DFT (LDA) gives MnVS₄ (space group #65) an average volume per atom of 16 Å^3/atom.